First-principles data

compound & space group & system & lab value & functional & remark & result \\
\hline
hafnium titanium nitride HfTi$_{2}$N$_{3}$ & Immm & uniaxially strained by +2.4% along [100] & - & PET-OMat-S (machine-learned potential) & - & volume 10.5 Å³/atom \\
tetragonal Sr$_{3}$Ru$_{2}$O$_{7}$ & - & uniaxially strained by -3.6% along [001] & - & DFT (PBEsol) & - & magnetic moment 0.31 μB/atom \\
WMoS4 & - & sheet & - & PBE0@PBE & - & ionization potential 6.42 eV \\
indium aluminum gallium sulfide In$_{4}$AlGaS$_{6}$ & - & two-dimensional crystal & - & DFT (PBEsol) & - & calculated smallest direct gap 2.236 eV \\
rock-salt NaF & Fm-3m & at 9 GPa & NaF (Fm-3m) at ambient pressure: band gap = 11.5 eV & hybrid DFT (HSE06) & - & calculated band gap 9.48 eV \\
cesium silver oxide CsAgO & I4/mmm & - & - & DFT (LDA) & doubtful & hole mass (harmonic mean over directions) 2.366 m_e \\
In$_{6}$AsSb$_{5}$ & P3m1 & +3% biaxial strain parallel to (0001) & - & PBEsol+D3(BJ) & - & energy relative to the unstrained cell 16.46 meV/atom; mean in-plane stress, positive in tension 2.575 GPa \\
calcium lead aluminum selenide CaPbAl$_{4}$Se$_{8}$ & P422 & - & - & DFT (PBE) & - & volume 26.4 Å³/atom \\